Computed values

| Crystal | Space group | Method | Result |
|---|---|---|---|
| NiRh₅Zn₆ | Immm, #71 | DFT-r2SCAN | electron occupation of the 3d subshell per nickel atom 9.0; occupied Ni 3d band centre relative to EF -1.28 eV; electron occupation of the 4d subshell per rhodium atom 8.7; occupied Rh 4d band centre relative to EF -2.00 eV; electron occupation of the 3d subshell per zinc atom 10; occupied Zn 3d band centre relative to EF -6.79 eV |
| RbRu(SO₄)₂ | C2/m, #12 | DFT-r2SCAN | electron occupation of the 2p subshell per oxygen atom 4.9; mean energy of the filled oxygen 2p states measured from the valence band edge -5.07 eV |
| PbSn(AsO₄)₂ | C2/m, #12 | DFT-r2SCAN | electron occupation of the 6s subshell per lead atom 1.9; mean energy of the filled lead 6s states measured from the valence band edge -4.73 eV; electron occupation of the 6p subshell per lead atom 0.7; mean energy of the filled lead 6p states measured from the valence band edge -2.74 eV; electron occupation of the 5s subshell per tin atom 0.6; mean energy of the filled tin 5s states measured from the valence band edge -7.33 eV |
| Rb₂AgNbS₄ | Fddd, #70 | r²SCAN+rVV10 | electron occupation of the 4p subshell per rubidium atom 6.0; mean energy of the filled rubidium 4p states measured from the valence band edge -10.27 eV; electron occupation of the 4d subshell per silver atom 9.8; mean energy of the filled silver 4d states measured from the valence band edge -3.45 eV; electron occupation of the 4d subshell per niobium atom 4.0; electron occupation of the 3p subshell per sulfur atom 4.7 |
| EuRhIn₂ | Cmcm, #63 | DFT-r2SCAN | electron occupation of the 5s subshell per indium atom 1.0; occupied In 5s band centre relative to EF -5.93 eV; electron occupation of the 5p subshell per indium atom 1.9; occupied In 5p band centre relative to EF -2.70 eV |
| Sc₂Mg₂PtAuZn₂ | P-4m2, #115 | DFT-r2SCAN | electron occupation of the 3d subshell per scandium atom 2.2; occupied Sc 3d band centre relative to EF -2.03 eV; electron occupation of the 5d subshell per platinum atom 9.2; occupied Pt 5d band centre relative to EF -3.50 eV; electron occupation of the 5d subshell per gold atom 9.7; occupied Au 5d band centre relative to EF -5.17 eV |
| La₆In₅Ga | Cmmm, #65 | DFT-r2SCAN | electron occupation of the 5p subshell per indium atom 1.9; occupied In 5p band centre relative to EF -1.47 eV; electron occupation of the 4s subshell per gallium atom 1.3; occupied Ga 4s band centre relative to EF -5.84 eV; electron occupation of the 4p subshell per gallium atom 2.0; occupied Ga 4p band centre relative to EF -1.38 eV |
| VRuIrAl | F-43m, #216 | DFT-r2SCAN | electron occupation of the 3p subshell per aluminum atom 2.3; occupied Al 3p band centre relative to EF -4.58 eV |
| La₄PS₃ | I4/mmm, #139 | r²SCAN+rVV10 | electron occupation of the 5d subshell per lanthanum atom 2.0; electron occupation of the 4f subshell per lanthanum atom 0.2; occupied La 4f band centre relative to EF -2.49 eV; electron occupation of the 3p subshell per phosphorus atom 3.7; occupied P 3p band centre relative to EF -2.81 eV; electron occupation of the 3p subshell per sulfur atom 4.5 |
| Ba₂YWO₆ | C2/m, #12 | r²SCAN+U | electron occupation of the 5p subshell per barium atom 5.9; mean energy of the filled barium 5p states measured from the valence band edge -12.98 eV; electron occupation of the 4d subshell per yttrium atom 1.3; mean energy of the filled yttrium 4d states measured from the valence band edge -4.55 eV; electron occupation of the 5d subshell per tungsten atom 3.2; mean energy of the filled tungsten 5d states measured from the valence band edge -5.28 eV |
| Bi₂ZnFeO₆ | P4mm, #99 | r²SCAN+U | electron occupation of the 3d subshell per iron atom 5.7; occupied Fe 3d band centre relative to EF -5.57 eV; electron occupation of the 2p subshell per oxygen atom 5.0; occupied O 2p band centre relative to EF -2.98 eV |
| LaCuAl₁₁ | C2/m, #12 | DFT-r2SCAN | electron occupation of the 3p subshell per aluminum atom 2.1; occupied Al 3p band centre relative to EF -4.21 eV |